Calculations on thermal ALD of IrSi on Si-terminated IrSi(011) (axes b < a < c) from Ir(C2H4)2Cp, then SiH2Cl2 (doses: 10 Pa for 2 s then 100 Pa for 10 s, with 5 s purges) with a mean-field microkinetic model on rev-vdW-DF2 (worse than guessing on published processes) (remark: this model missed its lab check; growth from the precursor alone may be false; the model has no sink for the precursor's carbon, so any that stays limits growth; some by-products' volatility is assumed; no growth of IrSi, with solid C favoured; that may be false, as this functional puts deposition too far uphill) yield a net Ir growth per cycle (100 °C) of 0.00 atoms/nm² and a net Si growth per cycle (100 °C) of 0.00 atoms/nm².

Calculations on the surface reaction SiF2(CH3)2_ads → SiF2CH3_ads + CH3_ads over Ru(0001) with harmonic transition-state theory on optB88-vdW//rev-vdW-DF2 (remark: the same calculation in rev-vdW-DF2 missed its lab check on barriers) yield a log10 of the forward rate constant in s⁻¹ (200 °C) of 1.1, a log10 of the forward rate constant in s⁻¹ (300 °C) of 2.8, a log10 of the forward rate constant in s⁻¹ (400 °C) of 3.9, a log10 of the backward rate constant in s⁻¹ (300 °C, per site at unit coverages) of -2.0 and a log10 of the reaction probability per collision from the gas (300 °C) of -8.9.

Calculations on CoSi2 [Fm-3m, no. 225] (fluorite phase, relaxed tensile test along [100], constant confining pressure of 4 GPa, σ and ε referenced to the hydrostatically compressed crystal) with r²SCAN (remark: run without spin, though a magnetic state lies lower at the highest stress; past the first instability in r2SCAN) yield a transverse strain (perpendicular to the load and to [010], at 60% tensile strain) of -10.6 %, a transverse strain (perpendicular to the load and to [010], at 62.5% tensile strain) of -10.7 %, a transverse strain (perpendicular to the load and to [010], at 65% tensile strain) of -10.8 % and a transverse strain (perpendicular to the load and to [010], at 67.5% tensile strain) of -10.9 %.

With LAK on r2SCAN geometries, we obtain for an O atom (bonded to 3 In; to 4 In without the defect; 3.86 Å from the defect) at interstitial H (charge -1; as a hydroxyl; nearest metals In at 2.6 Å, In at 2.7 Å, In at 2.8 Å, In at 2.8 Å and In at 3.1 Å) in amorphous In2O3 (remark: such values missed their lab check; a learned potential made the glass; it may ionize in a larger cell; metals trap two of the electrons, and in HSE06 such forms are almost never as stable as charge +1; includes a lasting rearrangement of the glass) a quadrupole coupling C_Q of ¹⁷O of 4.59 MHz.

With PBEsol, we obtain for (Mg, Hf) co-doped layered hexagonal AlN with 8.33% Mg and 8.33% Hf on the cation sites, layers held flat (zero external stress, random alloy modelled by one Al40Mg4Hf4N48 SQS) (remark: not checked against measurements) a lattice constant a of 3.358 Å and a lattice constant c of 4.223 Å.

Calculations on an In atom (bonded to 4 O and 1 H; to 4 O without the defect; 1.96 Å from the defect) at interstitial H (charge -1; as H on metal; nearest metals Zn at 1.7 Å, In at 2.0 Å, Zn at 3.0 Å, In at 3.0 Å and Zn at 3.5 Å) in amorphous multicomponent oxide with In, Ga and Zn cations in a mole ratio of 2:1:3 with r²SCAN (remark: not checked against measurements; a learned potential made the glass; usually not the lowest form at this charge; without the cell's charged background, about 0.2 eV higher per unit of positive charge; with the core hole its sign may differ) yield an initial-state In 1s binding-energy shift (relative to its element's mean in the defect-free film) of 0.23 eV and an initial-state In 1s binding-energy shift (relative to the same atom without the defect) of -0.17 eV.

Calculations on the transformation of Cl2 plus Si(OH)3(SiH3) into SiCl(OH)3 plus SiH3Cl under aqueous conditions (1 molar in pure water, molecules treated as undissociated, explicit solvent omitted) with LC-ωPBE-D3(BJ)/SMD//B3LYP-D4 (remark: checked against only a few measurements) yield a Gibbs energy of reaction at 25 °C of -387.7 kJ/mol.

Calculations on monoclinic (P21/c) HfO2 with Ca on 3.12% of the cation sites and compensating vacancies on 1.56% of the O sites (clamped to the polar phase's (111) plane at 0% biaxial strain, in its own lowest orientation, one quasi-random Hf31CaO63 cell) with r2SCAN+rVV10 (remark: the monoclinic phase is strongly distorted) yield a density of 9.761 g/cm³ and an effective polar phonon frequency of 266 cm-1.

Calculations on an O atom (bonded to 2 Hf at 1.97 to 2.10 Å and 1 Ti at 2.08 Å; 3.0 Å from the defect's centre; 2.0 Å into the monoclinic HfO2(010) from the electrode's outer plane) at interstitial F (2.0 Å into the monoclinic HfO2(010) from the electrode's outer plane) in a stack of monoclinic HfO2(010) between TiN(001) electrodes with r2SCAN ΔSCF (remark: atoms' shifts narrowly missed their lab check; one small model of the interface; the stack has a lower, rebuilt form; includes a wider rearrangement of the stack; atoms move off their sites) yield a core-level O 1s binding-energy shift (relative to the same atom without the defect) of -0.76 eV.

With r²SCAN, we obtain for Ti at the coincidence interface of Cu(111) with Ru(0001) (substituting on the most compressed Cu site, one solute atom per 0.72 nm², matched at 13:12 surface cells, rotated by 16.1°, Ru strained by -2.7% and -2.7%) (remark: not checked against measurements; an idealized interface, with no sites tried inside the Ru) a segregation energy from a substitutional site in bulk Cu (negative if bound) of -0.09 eV.

With r²SCAN, we obtain for Al-terminated CsCl-type NiAl(111) with one adsorbed C atom per cell (128 Å² surface cell) a mean Al-C bond length between added atoms and the substrate of 2.04 Å and a mean Ni-C bond length between added atoms and the substrate of 1.84 Å.

Calculations on the reaction 2 RuAl(s) + Ru(dmbd)(CO)3(g) → Al2O3(s) + 3 Ru(s) + 13/2 C(s) + 5/2 CH4(g) (dmbd: 2,3-dimethylbutadiene) with RPBE//rev-vdW-DF2 (remark: this method missed its lab check, putting depositions too far uphill) yield an electronic reaction energy of -8.08 eV, a reaction free energy with each gas at 1 bar (200 °C) of -8.19 eV, a reaction free energy with each gas at 1 bar (300 °C) of -8.19 eV and a reaction free energy with each gas at 1 bar (400 °C) of -8.18 eV.

Calculations on a Ga atom (bonded to 5 O at 1.86 to 2.22 Å) in amorphous In-Ga oxide (In:Ga = 1:1) (defect-free, quenched sample 4) with HSE06 on r2SCAN geometries (remark: such values missed their lab check; a learned potential made the glass) yield a quadrupole coupling C_Q of ⁷¹Ga of -19.8 MHz.

Calculations on chlorine substituted for aluminum at the coincidence-site-lattice (CSL) interface of RuAl(110) and Ti(0001) (substituting on the most open Al site, one solute atom per 1.26 nm², matched at 10:18 surface cells, rotated by 5.3°, Ti strained by -2.2% and -4.2%) with r²SCAN (remark: not checked against measurements; an idealized interface, with no sites tried inside the Ti) yield a segregation energy from a substitutional site in bulk RuAl (negative if bound) of -1.02 eV.

Calculations on gaseous GaHI2 (name: hydridodiiodogallium) with B2GP-PLYP-D3(BJ)//ωB97X-D3(BJ) (remark: not checked against measurements) yield an adiabatic ionization energy of 9.19 eV and an adiabatic electron affinity of 1.51 eV.

Calculations on the Ni vacancy on Al-terminated D513 Ni2Al3(0001) (most stable termination, unreconstructed) with PBEsol (remark: the same calculation in r2SCAN missed its lab check on pure metals' adatoms; this ideal face wouldn't be stable in equilibrium) yield a migration barrier of 2.09 eV and an activation energy of diffusion, formation plus migration (stoichiometric crystal at 300 °C) of 2.50 eV.

Calculations on Zr3O [R-3c, no. 167] with RPBE//rev-vdW-DF2 (remark: not checked against measurements) yield a formation energy of -1.3 eV per atom.

Calculations on Ca- and W-codoped o-Hf0.5Zr0.5O2 (Pca2₁), Ca at 6.25% and W at 6.25% of the cation sublattice (zero external stress, single Hf14Zr14Ca2W2O64 SQS cell, concerted ferroelectric switching by O migration across the cation layers via Pbcm) with r2SCAN+rVV10 yield a volume per cation site (at the transition state) of 32.90 Å³ and a theoretical band gap (at the transition state) of 2.8 eV.

Calculations on the gas-phase dissociation RhHF2 → RhHF + F with CCSD(T)//ωB97X-D3(BJ) (remark: not checked against measurements) yield a bond dissociation energy at 0 K of 3.96 eV.

With HSE06-D3//r2SCAN+rVV10, we obtain for BuSH adsorbed on dried amorphous SiO2, with strained, exposed Si and 1.4 free OH per nm² (molecular adsorption, coverage 0.69 nm⁻²) (remark: the same calculation in r2SCAN+rVV10 missed its lab check; one small patch, and a learned potential made the glass; the surface is metastable, as it has a lower form) an adsorption energy (negative if bound) of -1.27 eV.

Calculations on a surface O atom (bonded to 2 Al, and to Si of the adsorbate; accepting an H bond from O; 0.2 Å above the adsorbate-free surface's top heavy atom) beside the adsorbed product of the step O-H* + SiPh(OMe)3 → O-SiPh(OMe)2* + MeOH on hydroxylated (0001) surface of α-Al2O3 with a bridging OH density of 15.3 nm⁻² (surface concentration Γ = 0.73 nm⁻²) with r2SCAN ΔSCF on r2SCAN+rVV10 geometries (remark: its lab check passed, but had no case like this; the product may have lower forms) yield a core-level O 1s binding energy (from the vacuum level of the adsorbate-free surface, calibrated to one measured line) of 535.27 eV, a core-level O 1s binding-energy shift (relative to the substrate's own line) of 1.03 eV, an initial-state part of the O 1s shift (relative to the substrate's own line) of 0.81 eV and a final-state (screening) part of the O 1s shift (relative to the substrate's own line) of 0.22 eV.

Calculations on the Lu vacancy on the Lu-terminated (010) surface of CrB-type LuSi (most stable termination, unreconstructed) with RPBE (remark: the same calculation in r2SCAN missed its lab check on pure metals' adatoms; uses lower magnetic states in which it wasn't relaxed; this ideal face wouldn't be stable in equilibrium) yield a migration barrier (along [001]) of 2.57 eV, an activation energy of diffusion, formation plus migration (along [001], stoichiometric crystal at 300 °C) of 2.90 eV, a migration barrier (across [001]) of 2.72 eV and an activation energy of diffusion, formation plus migration (across [001], stoichiometric crystal at 300 °C) of 3.05 eV.

Calculations on a substitutional silicon impurity at the zirconium site (SiZr) in m-ZrO2 (charge-state-specific ground-state geometry) with DD-r2SCAN (remark: not checked against measurements) yield a lowest principal value of the elastic dipole (positive if it expands the crystal) (charge 0) of -5.7 eV, a middle principal value of the elastic dipole (positive if it expands the crystal) (charge 0) of 0.5 eV and a highest principal value of the elastic dipole (positive if it expands the crystal) (charge 0) of 10.5 eV.

With HSE06-D3(BJ) on r2SCAN+rVV10 geometries, we obtain for a bilayer of GaSe-type In2SSe (Se-In-In-S from the bottom) on InSe in AbbA AccA stacking (atomic planes listed from the bottom, A/B/C for anions, layers strained to share one in-plane unit cell) (remark: not checked against measurements) an electrostatic potential step (vacuum above minus below) of -182.1 mV.